{"compound": "Ca2Zn3CdSe4Te2", "space_group": "P1", "method": "GGA-PBEsol", "me* [m_e]": 0.14}
{"compound": "zirconium tantalum silicide ZrTaSi", "space_group": "I4/mmm", "method": "PET-MAD-S 1.6 (machine-learned potential)", "C11 [GPa]": 163.8, "C12 [GPa]": 169.1, "C13 [GPa]": 72.91, "C33 [GPa]": 298.6, "C44 [GPa]": 80.62}
{"compound": "CaBiBO4", "space_group": "C2/m", "method": "GGA-PBEsol", "me* [m_e]": 0.64}
{"compound": "RbRhSe2", "space_group": "R3m", "method": "r²SCAN", "lowest zone-centre optic mode frequency (negative when imaginary) [cm^-1]": 74.22, "κl,avg (300 K) [W m-1 K-1]": 5.383, "lattice thermal conductivity perpendicular to the c axis at room temperature [W m-1 K-1]": 6.855, "lattice thermal conductivity κL along c at room temperature [W m-1 K-1]": 2.441, "isotopically pure lattice thermal conductivity κ_pure at room temperature, averaged over x, y and z [W m-1 K-1]": 5.480}
{"compound": "lanthanum zirconium oxide La3ZrO", "space_group": "Pm-3m", "method": "SevenNet-l3i5 (machine-learned potential)", "formation energy from the elements [eV per atom]": -1.00}
{"compound": "scandium lithium sulfide ScLiS2", "space_group": "P3m1", "method": "LDA", "remark": "doubtful: it includes the strain energy of another functional's geometry", "formation energy from the elements [eV per atom]": -1.89}
{"compound": "Ca2AgSn intermetallic", "space_group": "Fm-3m", "method": "r²SCAN", "formation energy from the elements [eV per atom]": -0.57}
{"compound": "YLuSi2O7", "space_group": "C2", "method": "HSE", "calculated minimum direct band gap [eV]": 6.566}
{"compound": "LiIn2SbTe2", "space_group": "I-4m2", "method": "LAK", "me* [m_e]": 0.10}
{"compound": "cesium lithium gold fluoride Cs2LiAuF6", "space_group": "I4/mmm", "system": "under +4.5% shear between [110] and [001]", "method": "r²SCAN", "mean NN distance [Å]": 2.126, "shortest Au nearest-neighbour distance [Å]": 1.940, "longest Au–X distance (X = first-shell neighbor) [Å]": 1.940}
{"compound": "scandium lanthanum aluminum silicide ScLaAl2Si2", "space_group": "P-3m1", "method": "r²SCAN", "basal-plane ρe-ph at room temperature [μΩ·cm]": 24.17, "phonon-limited electrical resistivity ρc at room temperature [μΩ·cm]": 43.11, "λ": 0.225, "300 K electron mean free path [nm]": 10.62}
{"compound": "CsLi2RhCl6", "space_group": "R-3", "method": "r²SCAN", "formation energy from the elements [eV per atom]": -1.66}
{"compound": "calcium rhenium fluoride CaReF6", "space_group": "R-3", "system": "(11-20) in-plane biaxial strain of -2%", "method": "HSEsol", "lowest zone-centre optic mode frequency (negative when imaginary) [cm^-1]": 46.98}
{"compound": "PdCuZn2 intermetallic", "space_group": "P4/mmm", "method": "rev-vdW-DF2", "lowest zone-centre optic mode frequency (negative when imaginary) [cm^-1]": 103.6}
{"compound": "BaCa3Se4", "space_group": "P4/mmm", "system": "at 8 GPa", "method": "r²SCAN", "volume strain εV [%]": -12.19}
{"compound": "BNbO4", "space_group": "F-43m", "method": "LDA", "remark": "doubtful: it includes the strain energy of another functional's geometry", "formation energy from the elements [eV per atom]": -2.69}
{"compound": "V2In intermetallic", "space_group": "I4/mmm", "method": "HSE", "volume per atom [Å^3/atom]": 15.7}
{"compound": "titanium tungsten germanide TiWGe", "space_group": "I4mm", "method": "MS0", "calculated energy band gap [eV]": 0.00}
{"compound": "Al3BAs2P2", "space_group": "Fmm2", "method": "GGA-PBEsol", "empirical-model Hv [GPa]": 8.099, "speed of sound (longitudinal, polycrystalline) [km s⁻¹]": 7.033, "polycrystalline shear wave velocity [km s⁻¹]": 4.024, "θD from elastic constants [K]": 498.6}
{"compound": "Ti3Fe3Ir3InGa2", "space_group": "Imm2", "method": "MACE-MPA-0 (machine-learned potential)", "B0 [GPa]": 176}
{"compound": "magnesium tin oxide Mg3SnO", "space_group": "Pm-3m", "system": "constrained to the Mg3GeO lattice", "method": "GGA-PBEsol", "lowest zone-centre optic mode frequency (negative when imaginary) [cm^-1]": 185.6}
{"compound": "Y3Cu intermetallic", "space_group": "P4/mmm", "method": "LDA", "formation energy from the elements [eV per atom]": -0.08}
{"compound": "MnCo intermetallic", "space_group": "Pmma", "system": "(001) biaxial strain, ε∥ = +1%, ε⊥ = 0", "method": "MEAM (force field)", "energy relative to the unstrained structure [meV per atom]": 2.706, "average in-plane stress (tensile positive) [GPa]": 3.711}
{"compound": "Sc2GaAlN4", "space_group": "C2/m", "method": "DD-r²SCANH", "calculated minimum direct band gap [eV]": 2.879}